Calculated properties

We ran a fit to the RPA's screening (on r²SCAN's bands) on Ba2SeO5 [I4mm] and found that its screening wavenumber is 1.37 Å⁻¹.
We ran a fit to the RPA's screening (on r²SCAN's bands) on ZnIn2SnP4 [I-42m] and found that its screening wavenumber is 1.21 Å⁻¹.
When orthorhombic Ag2SnTeSe2 [Cmc2_1] is calculated with a fit to the RPA's screening (on r²SCAN's bands), the screening wavenumber is 1.16 Å⁻¹.
When B2O3-II is calculated with a fit to the RPA's screening (on r²SCAN's bands), the screening wavenumber is 1.57 Å⁻¹.
When triclinic gallium aluminum oxide Ga4Al2O9 [P-1] is calculated with a fit to the RPA's screening (on r²SCAN's bands), the screening wavenumber is 1.45 Å⁻¹.
We ran a fit to the RPA's screening (on r²SCAN's bands) on orthorhombic Bi2SiO5 [Cmc2_1] and found that its screening wavenumber is 1.34 Å⁻¹.
We ran a fit to the RPA's screening (on r²SCAN's bands) on PbPr2Si2S8 [Cc] and found that its screening wavenumber is 1.23 Å⁻¹.
When Cd2GeSiP4 [I-4] is calculated with a fit to the RPA's screening (on r²SCAN's bands), the screening wavenumber is 1.23 Å⁻¹.
When Ga8O5(BO4)(BO3)3 [Cm] is calculated with a fit to the RPA's screening (on r²SCAN's bands), the screening wavenumber is 1.40 Å⁻¹.
We ran a fit to the RPA's screening (on r²SCAN's bands) on SrPr2Si2S8 [Cc] and found that its screening wavenumber is 1.25 Å⁻¹.
We ran a fit to the RPA's screening (on r²SCAN's bands) on CdSiAsP [I212121] and found that its screening wavenumber is 1.22 Å⁻¹.